Computed values

formula	system	theory	remark	result
CCHCHCHCHC on Rh(111)	-	rev-vdW-DF2	this method missed its lab check	E_f (vs. CH4(g), H2(g)) 5.46 eV
Ni(cyclo[C(CHCH3)CHCHCHCH]) adsorbed on Ni/Si-terminated NiSi(111)	-	rev-vdW-DF2	this method missed its lab check	formation energy (reference species: Ni(s), CH4(g), H2(g)) 4.92 eV
substitutional fluorine impurity (F_O) in amorphous In2O3	at an O site originally bonded to In at 2.09 Å, In at 2.10 Å, In at 2.17 Å, Fermi level at the conduction band minimum, against ½F2 and ½O2	r2SCAN meta-GGA	a learned potential made the glass; not checked against measurements; one site in one model; in a larger cell the conduction band may take its electrons	E^f (q = -1) 0.94 eV
cyclo[CH2CHCHCHCHCH] ring on Si-terminated MoSi2(112) (tetragonal phase)	-	RPBE//rev-vdW-DF2	the same calculation in rev-vdW-DF2 missed its lab check	E_f (vs. CH4(g), H2(g)) 7.03 eV
interstitial Cl in amorphous In-Ga oxide (In:Ga = 1:5)	at a site where it rests at charge -1 as a chloride ion, with Cl bonded to In at 2.55 Å, Ga at 2.65 Å, Fermi level at the conduction band minimum, against ½Cl2	HISS	a learned potential made the glass; not checked against measurements; one site in one model	E^f (q = -1) -1.12 eV
O-vacancy defect near the interface of an amorphous SiO2 film on amorphous InGaZnO4	1.3 Å into the amorphous InGaZnO4 from interface 1, at a site bonded to 1 Ga + 2 In, Fermi level at the VBM of amorphous InGaZnO4, against O2 molecules	r2SCAN meta-GGA	one site in one model; not checked against measurements	defect formation energy E_f for q = +1 2.50 eV
SiH2Cl on Si-terminated RhSi(011) (MnP prototype, axes b < a < c)	-	r²SCAN+rVV10//rev-vdW-DF2	the same calculation in rev-vdW-DF2 missed its lab check; some starts fell apart, so it may be short-lived	formation energy w.r.t. SiH4(g) + HCl(g) + H2(g) -2.31 eV
Ti(C2H5)CpCl2 adsorbed on Al-terminated Al3Ti(110)	-	r²SCAN+rVV10//rev-vdW-DF2	the same calculation in rev-vdW-DF2 missed its lab check; a bond is so stretched that an adsorbate may be little more than its pieces	formation energy referenced to solid Ti and gas-phase CH4, HCl and H2 3.22 eV
HfN adsorbed on Hf/N-terminated HfN(100)	-	r²SCAN+rVV10//rev-vdW-DF2	the same calculation in rev-vdW-DF2 missed its lab check; the program warned about an electronic state	formation energy (reference species: Hf(s), NH3(g), H2(g)) 0.37 eV
Ir adatom on H-precovered Ir(211) (5.5 H/nm²)	1.09 nm² cell	RPBE//rev-vdW-DF2	the same calculation in rev-vdW-DF2 missed its lab check on clean surfaces	E_form relative to bulk Ir 1.03 eV; change in adsorption energy relative to the clean surface (positive = weaker binding) 0.56 eV
(O2)_i in a-InGaO (In:Ga = 1:1)	at a site beside a void where it rests at charge 0 as a triplet O2 molecule, with O bonded to no metal, and O bonded to no metal, Fermi level at the conduction band minimum, against O2 gas	DD-PBE0	a learned potential made the glass; not checked against measurements, and a related check on crystals missed; without dispersion; one site in one model	E^f (q = 0) 0.79 eV; E^f (q = -1) -0.11 eV; E^f (q = -2) -0.85 eV
CHCO on Mo(110)	-	RPBE//rev-vdW-DF2	the same calculation in rev-vdW-DF2 missed its lab check	formation energy w.r.t. CH4(g) + H2O(g) + H2(g) 2.09 eV
CH3C(CH)NH2* on Al/Ni-terminated NiAl(110)	-	rev-vdW-DF2	this method missed its lab check	formation energy w.r.t. CH4(g) + NH3(g) + H2(g) 2.69 eV
CCHCH(O)CHCHC adsorbed on Ru(10-15)	-	rev-vdW-DF2	this method missed its lab check	formation energy w.r.t. CH4(g) + H2O(g) + H2(g) 5.46 eV
amorphous indium zinc oxide (1:5 In:Zn) with one O replaced by F	at an O site originally bonded to Zn at 1.93 Å, Zn at 1.99 Å, Zn at 2.04 Å, Zn at 2.07 Å, Fermi level at the conduction band minimum, against ½F2 and ½O2	r2SCAN meta-GGA	a learned potential made the glass; not checked against measurements; one site in one model; in a larger cell the conduction band may take its electrons	E^f (q = -1) 1.01 eV
Co(CH3CH(CH2)NC(CH3)NCH(CH3)CH3) adsorbed on Co/Si-terminated CoSi(100)	-	RPBE//rev-vdW-DF2	the same calculation in rev-vdW-DF2 missed its lab check	formation energy referenced to solid Co and gas-phase CH4, NH3 and H2 9.00 eV
SiClF/C54-TiSi2(111) (Si-terminated, Si precoverage 17.6 nm⁻²)	1.36 nm² cell	rev-vdW-DF2	this method missed its lab check on clean surfaces; the surface itself rearranges; the layer rearranges into a lower form than its reference; the layer has a lower arrangement that the search missed; the search may have missed a lower arrangement of the layer	E_f (vs. HF(g), SiH4(g), HCl(g), H2(g)) -3.37 eV; change in adsorption energy relative to the clean surface (positive = weaker binding) -0.92 eV
N on O's site in amorphous In-Ga-Zn oxide (In:Ga:Zn = 3:1:2)	at an O site originally bonded to Ga at 1.88 Å, Zn at 2.01 Å, In at 2.10 Å, In at 2.16 Å, Fermi level at the conduction band minimum, against ½N2 and ½O2	DD-PBE0	a learned potential made the glass; not checked against measurements, and a related check on crystals missed; a single hole may be bound too weakly; one site in one model; may include the glass's own relaxation	E^f (q = 0) 4.70 eV
CH3CHC on the Al-terminated (001) surface of θ-phase CuAl2	-	rev-vdW-DF2	this method missed its lab check	E_f (vs. CH4(g), H2(g)) 2.75 eV
amorphous indium gallium oxide (In:Ga = 1:2 in atomic ratio) with interstitial chlorine	at a site where it rests at charge -1 as a chloride ion, with Cl bonded to In at 2.53 Å, In at 2.53 Å, In at 2.71 Å, Fermi level at the conduction band minimum, against ½Cl2	HSE06 hybrid DFT	a learned potential made the glass; not checked against measurements; one site in one model; includes a lasting rearrangement of the glass	E^f (q = -1) -0.43 eV
COH* on Al/Sc-terminated Al3Sc(111)	-	RPBE//rev-vdW-DF2	the same calculation in rev-vdW-DF2 missed its lab check	formation energy w.r.t. CH4(g) + H2O(g) + H2(g) 2.81 eV
interstitial O in amorphous In-Zn oxide (In:Zn = 1:2)	mean over sites, Fermi level at the conduction band minimum, against ½O2	DD-PBE0	a learned potential made the glass; not checked against measurements, and a related check on crystals missed	E^f (q = 0) 0.76 eV; E^f (q = -2) -1.16 eV
F_O in a-InGaZnO4 (cooling rate 3 K/ps)	at an O site originally bonded to Ga at 1.88 Å, Zn at 2.02 Å, Zn at 2.10 Å, In at 2.29 Å, Fermi level at the conduction band minimum, against ½F2 and ½O2	HSE06 (relaxed in HSE06)	a learned potential made the glass; not checked against measurements; one site in one model; the ion has left its site, so it's more like an interstitial near a neutral vacancy	E^f (q = -1) 0.58 eV
substitutional nitrogen impurity (N_O) in amorphous In-Ga-Zn-O of composition In:Ga:Zn = 1:1:2	at an O site originally bonded to Ga at 1.84 Å, Ga at 1.88 Å, Zn at 1.97 Å, Fermi level at the conduction band minimum, against ½N2 and ½O2	HISS	a learned potential made the glass; not checked against measurements, and a related check on crystals missed; one site in one model	E^f (q = -1) 3.56 eV